Simulation summary

Compound  Space group  System  Functional  Remark  Highest Γ-point phonon frequency [cm^-1]
Zn<sub>2</sub>PbS<sub>3</sub>  P-3m1  -  MACE-MPA-0 (machine-learned potential)  without LO-TO splitting  268
IrRu<sub>5</sub>  Cmmm  -  SevenNet-0 (machine-learned potential)  without LO-TO splitting  169
Pt<sub>3</sub>PdIn<sub>2</sub>  P4/mmm  -  PET-MAD-S 1.6 (machine-learned potential)  without LO-TO splitting  171
Mn<sub>3</sub>Pd  Imm2  -  MACE-MPA-0 (machine-learned potential)  without LO-TO splitting  198
C<sub>12</sub>H<sub>6</sub>Se<sub>6</sub>  C2/c  at 4 GPa  r²SCAN+D3(BJ)  without LO-TO splitting  3250
TaMoCo  I4mm  -  hybrid DFT (HSE06)  doubtful; without LO-TO splitting  260
Hg<sub>3</sub>CdSe<sub>2</sub>Te<sub>2</sub>  R3m  -  Stillinger-Weber (force field)  without LO-TO splitting  239
In<sub>4</sub>GaYN<sub>6</sub>  P3  -  GFN1-xTB (tight binding)  without LO-TO splitting  612
CoNi<sub>2</sub>  P-3m1  -  MACE-MPA-0 (machine-learned potential)  without LO-TO splitting  246
GdRu<sub>2</sub>GeSi  I4mm  -  SevenNet-0 (machine-learned potential)  without LO-TO splitting  341
MgHg<sub>3</sub>S<sub>2</sub>Se<sub>2</sub>  R3m  -  MACE-MPA-0 (machine-learned potential)  without LO-TO splitting  320
Xe  P6<sub>3</sub>/mmc  at 4.5 GPa  PET-OMat-S+D3(BJ) (machine-learned potential)  without LO-TO splitting  90
C<sub>4</sub>H<sub>5</sub>BrN<sub>2</sub>O  P-1  -  PET-OMat-S+D3(BJ) (machine-learned potential)  without LO-TO splitting  3546
BaAl2GeO6  R-3  -  MACE-MPA-0+D3(BJ) (machine-learned potential)  without LO-TO splitting  625
Nb<sub>2</sub>WCo<sub>4</sub>Cu  Pmmm  -  PET-OMat-S (machine-learned potential)  without LO-TO splitting  242
YInCO  R-3m  -  DFT-PBEsol  without LO-TO splitting  575
Sr<sub>2</sub>SiCN<sub>4</sub>  C2/m  -2.4% biaxial strain in the (001) plane  DFT-PBEsol  without LO-TO splitting  2019
CaB<sub>2</sub>O<sub>4</sub>  I4/m  -  MACE-MPA-0 (machine-learned potential)  without LO-TO splitting  1089
La<sub>4</sub>PTe<sub>3</sub>  I4/mmm  -  PET-OMat-S (machine-learned potential)  without LO-TO splitting  250
ScCu<sub>2</sub>Zn  P4/mmm  -  DFT-PBEsol  without LO-TO splitting  228
Lu<sub>2</sub>Ir<sub>5</sub>B<sub>4</sub>  Fmmm  -  DFT-PBEsol  without LO-TO splitting  843
AlB<sub>2</sub>NSb<sub>2</sub>  P3m1  -  hybrid DFT (HSE06)  without LO-TO splitting  862
BiNi<sub>8</sub>CuSn<sub>2</sub>  P3m1  -  PET-OMat-S (machine-learned potential)  without LO-TO splitting  221
NiMn<sub>2</sub>TiO<sub>6</sub>  R3  -  PET-OMat-S (machine-learned potential)  without LO-TO splitting  646
Pt<sub>2</sub>PdCo<sub>3</sub>  P3m1  -  EAM (force field)  without LO-TO splitting  279
MgMn3SSe3  P3m1  -  PET-OMat-S (machine-learned potential)  without LO-TO splitting  301
S<sub>2</sub>As<sub>2</sub>O<sub>9</sub>  P2<sub>1</sub>/c  at 1.5 GPa  r²SCAN+D3(BJ)  without LO-TO splitting  1307
C22H24O4  P-1  -  SevenNet-l3i5+D3(BJ) (machine-learned potential)  without LO-TO splitting  3205
ScTaZn4  P63mc  -  HISS  without LO-TO splitting  291
CAtN  R3m  -  DFT (LDA)  without LO-TO splitting  2194
Pd<sub>6</sub>Ga  R-3  -  DFT-PBEsol  without LO-TO splitting  225
hexagonal PdTe  -  +0.75% shear strain between [1-100] and [0001]  SevenNet-0 (machine-learned potential)  without LO-TO splitting  102